amorphous HfO₂ with 6.7 OH/nm², reaction O-H* + HfCl4 → O-HfCl3* + HCl at a full inhibitor layer of pivalic acid (bound by tBuCOOH + OH* → C5H9O2* + H2O; 3.3 per nm²), less one molecule per cell,, 1.19 nm² supercell, gas pressure 10 Pa
functional: transition-state theory on r2SCAN+rVV10
remark: not checked against measurements; from a constrained structure, not a true saddle; one patch of a glass that a learned potential made; with estimated vibrations
log10 of the prefactor of the reaction from the adsorbed state in s⁻¹ at 250 °C: 13.1

clean platinum (111) surface, reaction MoCl5 → MoCl4* + Cl* at a full inhibitor layer of butylphosphonic acid (bound by BuPO3H2 → PC4H10O3* + ½ H2; 4.8 per nm²), 1.67 nm² supercell, gas pressure 10 Pa
functional: transition-state theory on r2SCAN+rVV10
remark: not checked against measurements; from a constrained structure, not a true saddle; the inhibitors move aside, over an unknown barrier; the top may be a constrained point on the way into the layer; with estimated vibrations
log10 of the prefactor of the reaction from the adsorbed state in s⁻¹ at 400 °C: 13.6
log10 of the forward rate constant from the adsorbed state (s⁻¹) at 400 °C: -4.4

a-WO₃ surface (4.1 OH nm⁻²) representing the native oxide of tungsten, reaction O-H* + HfCl4 → O-HfCl3* + HCl at a full inhibitor layer of butylphosphonic acid (bound by BuPO3H2 + OH* → PC4H10O3* + H2O; 1.4 per nm²), less one molecule per cell,, 1.46 nm² supercell, gas pressure 10 Pa
functional: transition-state theory on r2SCAN+rVV10
remark: not checked against measurements; one patch of a glass that a learned potential made; with estimated vibrations
log10 of the prefactor of the reaction from the adsorbed state in s⁻¹ at 250 °C: 13.1
log10 of the forward rate constant from the adsorbed state (s⁻¹) at 250 °C: 7.9

pristine (100) surface of TiN, reaction [C6H6O3P]* + Ru(tmm)(CO)3 → [C6H6O3P]Ru(tmm)(CO)2* + CO (Ru(tmm)(CO)3 = tricarbonyl(trimethylenemethane)ruthenium) at a full inhibitor layer of phenylphosphonic acid (bound by PhPO3H2 → PC6H6O3* + ½ H2; 4.5 per nm²), less one molecule per cell,, 1.78 nm² supercell, gas pressure 10 Pa
functional: transition-state theory on r2SCAN+rVV10
remark: not checked against measurements; a higher saddle may lie on the way; with estimated vibrations
log10 of the prefactor of the reaction from the adsorbed state in s⁻¹ at 250 °C: 11.3
log10 of the forward rate constant from the adsorbed state (s⁻¹) at 250 °C: -16.1

clean ruthenium (0001) surface, reaction AlEt3 → AlEt2* + Et* (AlEt3 = triethylaluminium) at a full inhibitor layer of butanethiol (bound by BuSH → C4H9S* + ½ H2; 5.7 per nm²), 1.57 nm² supercell, gas pressure 10 Pa
functional: transition-state theory on r2SCAN+rVV10
remark: not checked against measurements; from a constrained structure, not a true saddle; the inhibitors move aside, over an unknown barrier; with estimated vibrations
log10 of the prefactor of the reaction from the adsorbed state in s⁻¹ at 250 °C: 10.7
log10 of the forward rate constant from the adsorbed state (s⁻¹) at 250 °C: -21.7

dimerized Ge(100)-(2×1) surface saturated with one H atom per dimer atom, reaction Si2H6 → SiH3* + SiH3*, 1.28 nm² supercell, gas pressure 10 Pa
functional: transition-state theory on r2SCAN+rVV10
remark: this method missed its lab check on sticking probabilities; a lower path may exist; with estimated vibrations
log10 of the prefactor of the reaction from the adsorbed state in s⁻¹ at 250 °C: 13.2
log10 of the forward rate constant from the adsorbed state (s⁻¹) at 250 °C: -11.2

bare Cu(111), reaction Hf(MeCp)2Me2 → Hf(MeCp)2Me* + Me* (Hf(MeCp)2Me2 = dimethylbis(methylcyclopentadienyl)hafnium), 1.48 nm² cell, gas at 10 Pa
functional: transition-state theory on r2SCAN+rVV10
remark: this method missed its lab check on sticking probabilities
log10 of the prefactor of the reaction from the adsorbed state in s⁻¹ at 250 °C: 10.8
log10 of the forward rate constant from the adsorbed state (s⁻¹) at 250 °C: 4.4

clean cobalt (0001) surface, reaction RuCpEt(CO)2 → Ru(C5H5)(CO)2* + Et* (RuCpEt(CO)2 = dicarbonyl(cyclopentadienyl)(ethyl)ruthenium), 0.84 nm² supercell, gas pressure 10 Pa
functional: transition-state theory on r2SCAN+rVV10
remark: this method missed its lab check on sticking probabilities; a lower path may exist; a structure isn't fully relaxed; with estimated vibrations
log10 of the prefactor of the reaction from the adsorbed state in s⁻¹ at 250 °C: 13.3
log10 of the forward rate constant from the adsorbed state (s⁻¹) at 250 °C: 6.1

hydroxylated m-ZrO₂(1̄11) with 4.5 × 10¹⁴ bridging OH/cm², reaction O-[C3H9Si]* + MoO2Cl2 → O-MoO2Cl* + [C3H9Si]Cl at a full inhibitor layer of (dimethylamino)trimethylsilane (bound by SiMe3(NMe2) + H* → SiC3H9* + C2H7N; 3.0 per nm²), 1.33 nm² supercell, gas pressure 10 Pa
functional: transition-state theory on r2SCAN+rVV10
remark: not checked against measurements; from a constrained structure, not a true saddle; the top may be a constrained point on the way into the layer; with estimated vibrations
log10 of the prefactor of the reaction from the adsorbed state in s⁻¹ at 400 °C: 10.6
log10 of the forward rate constant from the adsorbed state (s⁻¹) at 400 °C: 3.9
log10 of the reaction probability per surface collision at 400 °C: -11.4

wurtzite ZnO(0001) surface hydroxylated with 5.6 OH/nm² at bridging sites, reaction MoO2Cl2 → MoO2Cl* + Cl* at a full inhibitor layer of aniline (bound by aniline + OH* → C6H6N* + H2O; 4.9 per nm²), less one molecule per cell,, 1.44 nm² supercell, gas pressure 10 Pa
functional: transition-state theory on r2SCAN+rVV10
remark: not checked against measurements; from a constrained structure, not a true saddle; the polar slab has an unscreened field; the top may be a constrained point on the way into the layer; the top of the way in, as none of the reaction's own was located; with estimated vibrations
log10 of the prefactor of the reaction from the adsorbed state in s⁻¹ at 400 °C: 14.4
log10 of the forward rate constant from the adsorbed state (s⁻¹) at 400 °C: 9.1

amorphous Al₂O₃ with 7.2 OH/nm², reaction O-[C5H10F3Si]* + MoO2Cl2 → O-MoOCl2(O[C5H10F3Si])* at a full inhibitor layer of (dimethylamino)dimethyl(3,3,3-trifluoropropyl)silane (bound by SiMe2(C2H4CF3)(NMe2) + H* → SiC5H10F3* + C2H7N; 1.8 per nm²), 1.11 nm² supercell, gas pressure 10 Pa
functional: transition-state theory on r2SCAN+rVV10
remark: not checked against measurements; one patch of a glass that a learned potential made; the slab has a lower form; with estimated vibrations
log10 of the prefactor of the reaction from the adsorbed state in s⁻¹ at 400 °C: 10.5
log10 of the forward rate constant from the adsorbed state (s⁻¹) at 400 °C: 3.6

amorphous Si₂N₂O substrate exposing 1.7 NH₂, 3.4 OH and 3.4 NH sites per square nanometer, reaction N-H* + Hf(OtBu)4 → N-Hf(OtBu)3* + tBuOH (Hf(OtBu)4 = tetrakis(tert-butoxo)hafnium), 1.18 nm² supercell, gas pressure 10 Pa
functional: transition-state theory on r2SCAN+rVV10
remark: this method missed its lab check on sticking probabilities; a lower, reacted state exists; crowded by its periodic images; its edge-sharing tetrahedra may be unusually reactive; one patch of a glass that a learned potential made; the slab has a lower form; with estimated vibrations
log10 of the prefactor of the reaction from the adsorbed state in s⁻¹ at 250 °C: 12.7
log10 of the forward rate constant from the adsorbed state (s⁻¹) at 250 °C: 6.9

clean molybdenum (110) surface, reaction Hf(MeCp)2Me2 → Hf(MeCp)Me2* + MeCp* (Hf(MeCp)2Me2 = dimethylbis(methylcyclopentadienyl)hafnium), 1.12 nm² supercell, gas pressure 10 Pa
functional: transition-state theory on r2SCAN+rVV10
remark: this method missed its lab check on sticking probabilities; a higher saddle may lie on the way; crowded by its periodic images; the adsorbed molecule has a nearly broken bond; the saddle covers only part of the step; the saddle may be that of another motion; with estimated vibrations
log10 of the prefactor of the reaction from the adsorbed state in s⁻¹ at 250 °C: 12.8
log10 of the forward rate constant from the adsorbed state (s⁻¹) at 250 °C: 12.0

bare NiAl(110), reaction BuSH → SH* + C4H9* (BuSH = butanethiol), 0.92 nm² cell, gas at 10 Pa
functional: transition-state theory on r2SCAN+rVV10
remark: this method missed its lab check on sticking probabilities; with estimated vibrations
log10 of the prefactor of the reaction from the adsorbed state in s⁻¹ at 250 °C: 12.9
log10 of the forward rate constant from the adsorbed state (s⁻¹) at 250 °C: 3.3

clean tungsten (110) surface, reaction [C6H6N]* + HfCp2Me2 → Me* + [C6H6N]Hf(C5H5)2Me* (HfCp2Me2 = bis(cyclopentadienyl)dimethylhafnium) at a full inhibitor layer of aniline (bound by aniline → C6H6N* + ½ H2; 2.7 per nm²), 1.48 nm² supercell, gas pressure 10 Pa
functional: transition-state theory on r2SCAN+rVV10
remark: not checked against measurements; from a constrained structure, not a true saddle; its electronic state is in doubt; with estimated vibrations
log10 of the prefactor of the reaction from the adsorbed state in s⁻¹ at 250 °C: 10.0
log10 of the forward rate constant from the adsorbed state (s⁻¹) at 250 °C: 12.2
log10 of the one-way (forward) rate per site in s⁻¹ at 250 °C, with no reverse reaction: 4.1

bare TaN(100), cubic phase, distorted, reaction [C2H3O2]* + Ta(NMe2)5 → NMe2* + [C2H3O2]Ta(NMe2)4* (Ta(NMe2)5 = pentakis(dimethylamido)tantalum) at a full inhibitor layer of acetic acid (bound by AcOH → C2H3O2* + ½ H2; 5.2 per nm²), less one molecule per cell,, 1.54 nm² supercell, gas pressure 10 Pa
functional: transition-state theory on r2SCAN+rVV10
remark: not checked against measurements; from a constrained structure, not a true saddle; the ideal slab's distortion is peculiar to this cell; with estimated vibrations
log10 of the prefactor of the reaction from the adsorbed state in s⁻¹ at 250 °C: 10.2
log10 of the forward rate constant from the adsorbed state (s⁻¹) at 250 °C: -18.6